According to r²SCAN, Pd5Cu2Ag2 (space group P-1) has a formation energy from the elements of -0.04 eV per atom. At the r²SCAN level, TaRhGe (space group P-6m2) shows a formation energy from the elements of -0.53 eV per atom. At the r²SCAN+rVV10 level, Li2PuI6 (space group #162) shows a formation energy from the elements of -1.24 eV per atom. According to r²SCAN, TlRuOsO6 (space group #46) has a formation energy from the elements of -1.06 eV per atom. At the r²SCAN level, Ta5VRh2 (space group #115) shows a formation energy from the elements of -0.34 eV per atom. At the r²SCAN level, CeNiSn3 (space group #65) shows a formation energy from the elements of -0.53 eV per atom. At the r²SCAN level, Fe3Ir (space group #194) shows a formation energy from the elements of 0.00 eV per atom. According to r²SCAN+U, NdNiB5O10 (space group #14) has a formation energy from the elements of -2.74 eV per atom. At the r²SCAN+rVV10 level, C11H15NO2 (space group #4) shows a formation energy from the elements of -0.20 eV per atom. According to r²SCAN, Fe3PdAs4 (space group #6) has a formation energy from the elements of -0.12 eV per atom. According to r²SCAN+rVV10, K4MnU3S12 (space group #229) has a formation energy from the elements of -1.37 eV per atom. At the r²SCAN level, La6FeAg2 (space group #14) shows a formation energy from the elements of -0.02 eV per atom.